DFT results

the cadmium palladium platinum oxide CdPd2PtO6 (Cmmm) was studied in DFT (r2SCAN), where its closest Pt–O contact distance equals 1.96 Å, its closest Pd–O contact distance equals 2.01 Å and its closest Cd–O contact distance equals 2.29 Å.
Pr21Fe8C12Bi7 (Fm-3m) was studied in DFT (r2SCAN), where its 5d-projected local density of states at the Fermi level per eV per praseodymium atom equals 0.59, its 3d-projected local density of states at the Fermi level per eV per iron atom equals 0.49, its 2p-projected local density of states at the Fermi level per eV per carbon atom equals 0.094, its 6s-projected local density of states at the Fermi level per eV per bismuth atom equals 0.003 and its 6p-projected local density of states at the Fermi level per eV per bismuth atom equals 0.081.
V2Au (C2/m) was studied in DFT (r2SCAN), where its Drude plasma energy ħΩ_p equals 2.28 eV, its rms Fermi velocity ⟨v_F²⟩^(1/2) equals 1.91 ×10⁵ m/s, its product of resistivity and mean free path equals 19.4 ×10⁻¹⁶ Ω m², its minimum plasma energy ħω_p equals 2.09 eV, its maximum Drude plasma frequency equals 2.45 eV and its ρ × λ (best axis) equals 16.9 ×10⁻¹⁶ Ω m².
Within DFT (r2SCAN), NaPrTiO4 (P4/nmm) (remark: 4f levels left out) is found to have a hydrostatic pressure coefficient of the energy gap of 19.5 meV/GPa, a computed derivative of the band gap with respect to ln V of -2.43 eV, a computed a_V (lowest direct gap) of -3.37 eV and a B of 125 GPa.